First-principles data

When an H on metal at an O vacancy holding two H (charge 0) in a-InGaZnO4 (cooling rate 3 K/ps) is calculated with HSE06 on r²SCAN geometries (remark: such values missed their lab check, which had only other elements; a learned potential made the glass; some sites include a lasting rearrangement of the glass), the ²H quadrupole coupling e²qQ/h (C_Q), average magnitude over 14 sites is 0.064 MHz, the ²H C_Q magnitude (min. of 14 sites) is 0.042 MHz, the maximum magnitude of the ²H quadrupolar coupling constant C_Q over 14 sites is 0.086 MHz and the 1σ spread in the magnitude of C_Q(²H) across 14 sites is 0.013 MHz. We ran LAK on r²SCAN geometries on a hydroxyl's H at interstitial H (charge -1; with two electrons trapped on metals) in a-InGaZnO (In:Ga:Zn = 5:1:3) (remark: such values missed their lab check, which had only other elements; a learned potential made the glass; most sites may ionize in a larger cell; some sites aren't minima in HSE06; most sites include a lasting rearrangement of the glass; most sites are probably less stable than at charge +1) and found that its ²H quadrupole coupling e²qQ/h (C_Q), average magnitude over 16 sites is 0.199 MHz, its ²H C_Q magnitude (min. of 16 sites) is 0.060 MHz, its maximum magnitude of the ²H quadrupolar coupling constant C_Q over 16 sites is 0.275 MHz, its 1σ spread in the magnitude of C_Q(²H) across 16 sites is 0.055 MHz, its site-averaged ²H NMR quadrupolar coupling magnitude C_Q (6 sites whose oxygen is bonded to 2 indium and 1 zinc neighbours) is 0.208 MHz and its size of the quadrupole coupling C_Q of ²H (mean over the 3 sites where its O is bonded to 3 In) is 0.224 MHz. We ran LAK on r²SCAN geometries on an H on metal at an O vacancy holding one H (charge +1) in a-GaZnO (Ga:Zn = 5:1) (remark: such values missed their lab check, which had only other elements; a learned potential made the glass; some sites include a lasting rearrangement of the glass) and found that its ²H quadrupole coupling e²qQ/h (C_Q), average magnitude over 6 sites is 0.083 MHz, its ²H C_Q magnitude (min. of 6 sites) is 0.063 MHz, its maximum magnitude of the ²H quadrupolar coupling constant C_Q over 6 sites is 0.110 MHz and its 1σ spread in the magnitude of C_Q(²H) across 6 sites is 0.016 MHz. When a hydroxyl's H at interstitial H (charge +1) in a-InGaO (In:Ga = 3:1) is calculated with DFT-r2SCAN (remark: such values missed their lab check, which had only other elements; a learned potential made the glass; some sites aren't minima in HSE06; some sites include a lasting rearrangement of the glass), the ²H quadrupole coupling e²qQ/h (C_Q), average magnitude over 16 sites is 0.232 MHz, the ²H C_Q magnitude (min. of 16 sites) is 0.141 MHz, the maximum magnitude of the ²H quadrupolar coupling constant C_Q over 16 sites is 0.288 MHz, the 1σ spread in the magnitude of C_Q(²H) across 16 sites is 0.040 MHz, the site-averaged ²H NMR quadrupolar coupling magnitude C_Q (4 sites whose oxygen is bonded to 2 indium and 1 gallium neighbours) is 0.215 MHz and the size of the quadrupole coupling C_Q of ²H (mean over the 9 sites where its O is bonded to 3 In) is 0.230 MHz. We ran HSE06 on r²SCAN geometries on an H on metal at an O vacancy holding one H (charge +1) in a-InZnO (In:Zn = 2:1) (remark: such values missed their lab check, which had only other elements; a learned potential made the glass; some sites include a lasting rearrangement of the glass) and found that its ²H quadrupole coupling e²qQ/h (C_Q), average magnitude over 6 sites is 0.062 MHz, its ²H C_Q magnitude (min. of 6 sites) is 0.049 MHz, its maximum magnitude of the ²H quadrupolar coupling constant C_Q over 6 sites is 0.069 MHz and its 1σ spread in the magnitude of C_Q(²H) across 6 sites is 0.007 MHz. When an H on metal at an O vacancy holding one H (charge +1) in a-InZnO (In:Zn = 1:5) is calculated with HSE06 on r²SCAN geometries (remark: such values missed their lab check, which had only other elements; a learned potential made the glass; some sites include a lasting rearrangement of the glass), the ²H quadrupole coupling e²qQ/h (C_Q), average magnitude over 6 sites is 0.053 MHz, the ²H C_Q magnitude (min. of 6 sites) is 0.045 MHz, the maximum magnitude of the ²H quadrupolar coupling constant C_Q over 6 sites is 0.062 MHz and the 1σ spread in the magnitude of C_Q(²H) across 6 sites is 0.007 MHz. We ran LAK on r²SCAN geometries on an H on metal at an O vacancy holding one H (charge +1) in amorphous In-Ga-Zn oxide (In:Ga:Zn = 3:1:2) (remark: such values missed their lab check, which had only other elements; a learned potential made the glass; some sites aren't minima in HSE06; some sites include a lasting rearrangement of the glass) and found that its size of the quadrupole coupling C_Q of ²H (mean over the 7 sites where it's bonded to 1 In and 1 Zn) is 0.050 MHz. We ran DFT-r2SCAN on an H on metal at an O vacancy holding one H (charge -1; with two electrons trapped on metals) in a-InGaO (In:Ga = 1:1) (remark: such values missed their lab check, which had only other elements; a learned potential made the glass; some sites may ionize in a larger cell; most sites are probably less stable than at charge +1) and found that its ²H quadrupole coupling e²qQ/h (C_Q), average magnitude over 10 sites is 0.071 MHz, its ²H C_Q magnitude (min. of 10 sites) is 0.048 MHz, its maximum magnitude of the ²H quadrupolar coupling constant C_Q over 10 sites is 0.093 MHz and its 1σ spread in the magnitude of C_Q(²H) across 10 sites is 0.014 MHz. We ran LAK on r²SCAN geometries on an H on metal at an O vacancy holding one H (charge +1) in a-GaZnO (Ga:Zn = 1:1) (remark: such values missed their lab check, which had only other elements; a learned potential made the glass; some sites include a lasting rearrangement of the glass) and found that its ²H quadrupole coupling e²qQ/h (C_Q), average magnitude over 6 sites is 0.070 MHz, its ²H C_Q magnitude (min. of 6 sites) is 0.055 MHz, its maximum magnitude of the ²H quadrupolar coupling constant C_Q over 6 sites is 0.109 MHz and its 1σ spread in the magnitude of C_Q(²H) across 6 sites is 0.020 MHz. We ran LAK on r²SCAN geometries on an H on metal at interstitial H (charge -1) in amorphous In-Ga-Zn oxide (In:Ga:Zn = 1:3:6) (remark: such values missed their lab check, which had only other elements; a learned potential made the glass; some sites include a lasting rearrangement of the glass; most sites probably have a lower form) and found that its ²H quadrupole coupling e²qQ/h (C_Q), average magnitude over 16 sites is 0.067 MHz, its ²H C_Q magnitude (min. of 16 sites) is 0.048 MHz, its maximum magnitude of the ²H quadrupolar coupling constant C_Q over 16 sites is 0.080 MHz, its 1σ spread in the magnitude of C_Q(²H) across 16 sites is 0.012 MHz, its size of the quadrupole coupling C_Q of ²H (mean over the 4 sites where it's bonded to 1 Ga and 1 Zn) is 0.065 MHz and its size of the quadrupole coupling C_Q of ²H (mean over the 6 sites where it's bonded to 2 Zn) is 0.061 MHz. We ran LAK on r²SCAN geometries on an H on metal at an O vacancy holding two H (charge 0) in amorphous In-Ga-Zn oxide (In:Ga:Zn = 4:1:1) (remark: such values missed their lab check, which had only other elements; a learned potential made the glass; some sites include a lasting rearrangement of the glass) and found that its ²H quadrupole coupling e²qQ/h (C_Q), average magnitude over 8 sites is 0.048 MHz, its ²H C_Q magnitude (min. of 8 sites) is 0.017 MHz, its maximum magnitude of the ²H quadrupolar coupling constant C_Q over 8 sites is 0.081 MHz and its 1σ spread in the magnitude of C_Q(²H) across 8 sites is 0.022 MHz. We ran DFT-r2SCAN on a hydroxyl's H at interstitial H (charge -1; with two electrons trapped on metals) in a-InGaZnO (In:Ga:Zn = 4:2:3) (remark: such values missed their lab check, which had only other elements; a learned potential made the glass; most sites may ionize in a larger cell; some sites include a lasting rearrangement of the glass; most sites are probably less stable than at charge +1) and found that its site-averaged ²H NMR quadrupolar coupling magnitude C_Q (5 sites whose oxygen is bonded to 2 indium and 1 zinc neighbours) is 0.235 MHz, its size of the quadrupole coupling C_Q of ²H (mean over the 3 sites where its O is bonded to 3 In) is 0.224 MHz and its site-averaged ²H NMR quadrupolar coupling magnitude C_Q (4 sites whose oxygen is bonded to 1 indium and 2 zinc neighbours) is 0.253 MHz. We ran HSE06 on r²SCAN geometries on an H on metal at an O vacancy holding one H (charge +1) in a-InGaZnO (In:Ga:Zn = 10:1:1) (remark: such values missed their lab check, which had only other elements; a learned potential made the glass) and found that its ²H quadrupole coupling e²qQ/h (C_Q), average magnitude over 12 sites is 0.051 MHz, its ²H C_Q magnitude (min. of 12 sites) is 0.025 MHz, its maximum magnitude of the ²H quadrupolar coupling constant C_Q over 12 sites is 0.065 MHz and its 1σ spread in the magnitude of C_Q(²H) across 12 sites is 0.014 MHz. When a hydroxyl's H at interstitial H (charge +1) in a-GaZnO (Ga:Zn = 1:5) is calculated with LAK on r²SCAN geometries (remark: such values missed their lab check, which had only other elements; a learned potential made the glass; some sites include a lasting rearrangement of the glass), the ²H quadrupole coupling e²qQ/h (C_Q), average magnitude over 8 sites is 0.260 MHz, the ²H C_Q magnitude (min. of 8 sites) is 0.186 MHz, the maximum magnitude of the ²H quadrupolar coupling constant C_Q over 8 sites is 0.299 MHz and the 1σ spread in the magnitude of C_Q(²H) across 8 sites is 0.047 MHz. We ran DFT-r2SCAN on an H on metal at an O vacancy holding two H (charge 0) in a-GaZnO (Ga:Zn = 2:1) (remark: such values missed their lab check, which had only other elements; a learned potential made the glass) and found that its ²H quadrupole coupling e²qQ/h (C_Q), average magnitude over 4 sites is 0.084 MHz, its ²H C_Q magnitude (min. of 4 sites) is 0.071 MHz, its maximum magnitude of the ²H quadrupolar coupling constant C_Q over 4 sites is 0.096 MHz and its 1σ spread in the magnitude of C_Q(²H) across 4 sites is 0.012 MHz. We ran HSE06 on r²SCAN geometries on an H on metal at an O vacancy holding one H (charge +1) in a-InGaZnO (In:Ga:Zn = 2:1:3) (remark: such values missed their lab check, which had only other elements; a learned potential made the glass) and found that its ²H quadrupole coupling e²qQ/h (C_Q), average magnitude over 6 sites is 0.053 MHz, its ²H C_Q magnitude (min. of 6 sites) is 0.037 MHz, its maximum magnitude of the ²H quadrupolar coupling constant C_Q over 6 sites is 0.067 MHz and its 1σ spread in the magnitude of C_Q(²H) across 6 sites is 0.012 MHz.